With r2SCAN meta-GGA, we obtain for tetragonal palladium telluride (Pd4Te) [P-42_1c] an interband imaginary permittivity ε″ at 3 eV of 11 and an interband imaginary permittivity ε″ at 5 eV of 6.6. Calculations on monoclinic rubidium strontium protactinium telluride (Rb3Sr2PaTe6) [C2/m] with r2SCAN+rVV10 yield a minimum Pa–Te interatomic distance of 3.03 angstrom, a minimum Sr–Te interatomic distance of 3.32 angstrom and a minimum Rb–Te interatomic distance of 3.58 angstrom. With r2SCAN meta-GGA, we obtain for tetragonal Ta4FeNi intermetallic [P4/mcc] an electric field gradient (EFG) Vzz at tantalum nuclei of 8.94 ×10²¹ V/m², an asymmetry parameter η of the Ta EFG tensor of 0.67, a modulus of the tantalum nuclear quadrupole coupling e²Qq/h of 685 MHz, a highest nuclear quadrupole resonance frequency of tantalum of 140 MHz, an electric field gradient (EFG) Vzz at iron nuclei of 0.29 ×10²¹ V/m² and an asymmetry parameter η of the Fe EFG tensor of 0.00. Calculations on trigonal cesium sodium rhodium hydride (Cs2NaRhH6) [P-3m1] with r2SCAN meta-GGA yield a calculated smallest direct band-gap energy Eg,dir of 3.31 eV. Calculations on orthorhombic holmium copper oxide (Ho2Cu2O5) [Pna2_1] with HSE06 hybrid DFT (remark: 4f levels left out) yield a calculated smallest direct band-gap energy Eg,dir of 3.65 eV. Calculations on LaMnInTe3 [Cmcm] with r2SCAN+rVV10 yield a total magnetic moment per atom of 0.0 μB per atom. With r2SCAN+rVV10, we obtain for trigonal potassium lithium technetium chloride (KLiTcCl6) [P-31c] a total magnetic moment per atom of 0.0 μB per atom. With r2SCAN+rVV10, we obtain for rhombohedral strontium tin arsenide (SrSn2As2) [R-3m] a shear modulus G of 35.5 GPa, an E of 85.4 GPa, a Poisson ratio (ν) of 0.20, a crystal density of 5.73 g/cc, a bulk modulus (K) of 46.6 GPa and an elastic anisotropy index Aᵁ of 1.4. Calculations on orthorhombic strontium zinc phosphide (Sr2ZnP2) [Cmc2_1] with r2SCAN+rVV10 yield an energy spacing of the two uppermost valence bands of 0.14 eV. Calculations on hexagonal zirconium zinc aluminum germanide (Zr3ZnAl3Ge2) [P-62m] with r2SCAN meta-GGA yield a small-sphere absorption in water over the 400–700 nm range of 9.1 μm²/μm³ and a small-sphere absorption in water over the 700–1350 nm range of 3.9 μm²/μm³. With r2SCAN meta-GGA, we obtain for Pd2B [Pnnm] (remark: metallic, and in good metals electrons carry most of the heat) an electronic thermal conductivity LσT at 300 K (Wiedemann–Franz) of 65 W m⁻¹ K⁻¹, a bulk modulus divided by modulus of rigidity of 3.76, a longitudinal elastic wave velocity (vl) of 5.09 km s⁻¹, a transverse wave speed cT of 2.25 km s⁻¹, a mean sound velocity vm of 2.54 km s⁻¹, a TD of 325 K and a κL,min of 0.98 W m⁻¹ K⁻¹. With r2SCAN meta-GGA, we obtain for orthorhombic neodymium tantalum oxide (Nd3TaO7) [Cmcm] a mean net atomic charge of Nd from Bader analysis of 2.22 e, a mean net atomic charge of Ta from Bader analysis of 3.03 e and a mean net atomic charge of O from Bader analysis of -1.39 e.